{"compound": "rhombohedral In6WO12", "space_group": "R-3, no. 148", "system": "+4.5% biaxial strain parallel to (0001)", "method": "HSE06", "calculated E_g [eV]": 3.38}
{"compound": "cubic ordered Mg0.75Cd0.25O", "space_group": "Pm-3m, no. 221", "system": "-1% biaxial strain parallel to (001)", "method": "HSE06@PBE", "calculated E_g [eV]": 2.63}
{"compound": "LiAuF6", "space_group": "R-3", "system": "+0.8% biaxial strain in the (0001) plane", "method": "HSE06@PBE", "calculated E_g [eV]": 4.39}
{"compound": "HgZnS2", "space_group": "P3m1", "system": "+4.5% shear strain between [1-100] and [11-20]", "method": "PBE+D4", "calculated E_g [eV]": 0.24}
{"compound": "tetragonal ordered W0.25Mo0.75", "space_group": "P4/mmm, no. 123", "system": "+0.75% biaxial strain parallel to (001)", "method": "PBEsol", "calculated E_g [eV]": 0.00}
{"compound": "tetragonal Ge2AlTaO6", "space_group": "P4/mmm, no. 123", "method": "PBEsol", "calculated E_g [eV]": 1.21}
{"compound": "orthorhombic ordered Si0.5Ge0.5", "space_group": "Pmc2_1, no. 26", "method": "HSE06@PBE", "calculated E_g [eV]": 1.08, "lab value": "Si0.5Ge0.5 (alloy, amorphous): optical gap = 1.43 eV (film, hydrogenated a-Si,Ge:H, about 50 at.% Ge, magnetron sputtered, Tauc plot)"}
{"compound": "cubic Sn3PbSe4", "space_group": "Pm-3m, no. 221", "method": "B3PW91", "calculated E_g [eV]": 0.00}
{"compound": "rhombohedral ordered AlP0.5As0.5", "space_group": "R3m, no. 160", "method": "HSE06", "calculated E_g [eV]": 2.04}
{"compound": "rhombohedral ZrWN2", "space_group": "R-3m, no. 166", "method": "PBE", "calculated E_g [eV]": 0.00}
{"compound": "orthorhombic Sr2Zr2O3Se3", "space_group": "Pmmm, no. 47", "method": "PBE", "calculated E_g [eV]": 0.68}
{"compound": "hexagonal RbI (rubidium iodide)", "space_group": "P6_3/mmc, no. 194", "system": "at p = 1 GPa", "method": "PBE0", "calculated E_g [eV]": 5.49, "lab value": "RbI (rocksalt, Fm-3m) at ambient pressure: band gap = 6.1 eV"}